DFT results

- rhombohedral In4S3 [R-3m]: hybrid DFT (HSE06) (remark: doubtful) near-Fermi-level density of states (DOS, window half-width ≈ 0.2 eV) 0.260 states/eV per atom
- cubic Mn2FeGe [F-43m]: DFT (LDA) (remark: doubtful) near-Fermi-level density of states (DOS, window half-width ≈ 0.2 eV) 0.420 states/eV per atom, avg. Fermi velocity v_F 1.760 10⁵ m/s, spin polarization near the Fermi level 57.34 %, largest atomic spin magnetic moment 2.198 Bohr magnetons
- SrNiAuCd [R3m], on the lattice of SrNiAuZn: SCAN near-Fermi-level density of states (DOS, window half-width ≈ 0.2 eV) 0.376 states/eV per atom, avg. Fermi velocity v_F 5.708 10⁵ m/s
- monoclinic La2Zn3Al [Cm]: HISS near-Fermi-level density of states (DOS, window half-width ≈ 0.2 eV) 0.519 states/eV per atom
- rhombohedral Sc4Au3In [R-3m], biaxially strained by -2% in the (10-10) plane: DFT (PBEsol) near-Fermi-level density of states (DOS, window half-width ≈ 0.2 eV) 0.825 states/eV per atom, total energy per atom referenced to zero strain 7.991 meV/atom, mean biaxial stress (tension positive) -3.200 GPa
- cubic Li3Ga [Fm-3m], under 3 GPa: hybrid DFT (HSE06) near-Fermi-level density of states (DOS, window half-width ≈ 0.2 eV) 0.320 states/eV per atom, avg. Fermi velocity v_F 9.813 10⁵ m/s
- orthorhombic TaNb2Mn [Immm]: DFT (PBEsol) near-Fermi-level density of states (DOS, window half-width ≈ 0.2 eV) 0.627 states/eV per atom, avg. Fermi velocity v_F 5.177 10⁵ m/s, Hill-averaged shear modulus G_H 71.44 GPa, isotropic Young's modulus in the Voigt–Reuss–Hill (VRH) scheme 192.8 GPa, Poisson's ratio ν_H in the Hill approximation 0.350, longitudinal sound speed in the polycrystalline material 5.268 km/s
- rhombohedral LaTaAs2 [R-3m], at the lattice parameters of LaHfAs2: rMS-RPBEl near-Fermi-level density of states (DOS, window half-width ≈ 0.2 eV) 0.411 states/eV per atom, avg. Fermi velocity v_F 3.982 10⁵ m/s
- Si3C [Pmn21], -0.5% biaxial strain in the (100) plane: DFT (PBEsol) near-Fermi-level density of states (DOS, window half-width ≈ 0.2 eV) 0.126 states/eV per atom, total energy per atom referenced to zero strain 0.504 meV/atom, mean biaxial stress (tension positive) -1.393 GPa
- cubic V3CrRu4 [Im-3m]: AM05 near-Fermi-level density of states (DOS, window half-width ≈ 0.2 eV) 1.201 states/eV per atom, spin polarization near the Fermi level 31.99 %, largest atomic spin magnetic moment 2.301 Bohr magnetons
- tetragonal ScRh2PtB [P4/mmm]: SCAN near-Fermi-level density of states (DOS, window half-width ≈ 0.2 eV) 0.058 states/eV per atom
- rhombohedral Zr2InC [R3m]: r2SCAN+rVV10 near-Fermi-level density of states (DOS, window half-width ≈ 0.2 eV) 0.261 states/eV per atom, avg. Fermi velocity v_F 5.988 10⁵ m/s